Simulation summary

r2SCAN gives an Al(Si)-Au(Si) pair in diamond cubic elemental silicon (Fd-3m) (spin state with total moment 1 μB for defect charge +1 and 2 μB for defect charge 0) (remark: the spin is unsure; depends on the cell's size; such values missed their lab check) a relaxation energy (charge +1, from the geometry of charge 0) of 0.02 eV, a Huang Rhys factor (charge +1, from the geometry of charge 0) of 1.3, an effective phonon energy (charge +1, along the +1/0 configuration coordinate) of 15 meV, a relaxation energy (charge 0, from the geometry of charge +1) of 0.03 eV, a Huang Rhys factor (charge 0, from the geometry of charge +1) of 1.6 and an effective phonon energy (charge 0, along the +1/0 configuration coordinate) of 18 meV.
HSE06 gives the point defect Zn(Si) in beta-trisilicon tetranitride (P63/m) (spin state with total moment 2 μB for defect charge 0 and 1 μB for defect charge -1) (remark: from an extrapolated curve; such values missed their lab check) a relaxation energy (charge 0, from the geometry of charge -1) of 0.58 eV and a Huang Rhys factor (charge 0, from the geometry of charge -1) of 8.7.
HSE06 predicts that interstitial Ir in wurtzite GaN (P63mc) (net spin 1 μB at charge 0 and 0 μB at charge -1) (remark: such values missed their lab check) has a relaxation energy (charge 0, from the geometry of charge -1) of 0.59 eV, a Huang Rhys factor (charge 0, from the geometry of charge -1) of 11, an effective phonon energy (charge 0, along the 0/-1 configuration coordinate) of 49 meV, a relaxation energy (charge -1, from the geometry of charge 0) of 0.58 eV, a Huang Rhys factor (charge -1, from the geometry of charge 0) of 11 and an effective phonon energy (charge -1, along the 0/-1 configuration coordinate) of 47 meV.
r2SCAN gives Pd on Si's site in α-quartz SiO2 (P3221) (net spin 1 μB at charge -1 and 0 μB at charge -2, in a metastable form at charge -2) (remark: a lower electronic state was found; a lower state was found; such values missed their lab check) a relaxation energy (charge -1, from the geometry of charge -2) of 1.23 eV and a relaxation energy (charge -2, from the geometry of charge -1) of 1.22 eV.
r2SCAN predicts that Tc on Hf's site in monoclinic HfO2 (P21/c) (net spin 0 μB at charge +3 and 1 μB at charge +2) (remark: such values missed their lab check) has a relaxation energy (charge +3, from the geometry of charge +2) of 0.64 eV, a Huang Rhys factor (charge +3, from the geometry of charge +2) of 15, an effective phonon energy (charge +3, along the +3/+2 configuration coordinate) of 31 meV, a relaxation energy (charge +2, from the geometry of charge +3) of 0.76 eV, a Huang Rhys factor (charge +2, from the geometry of charge +3) of 18 and an effective phonon energy (charge +2, along the +3/+2 configuration coordinate) of 33 meV.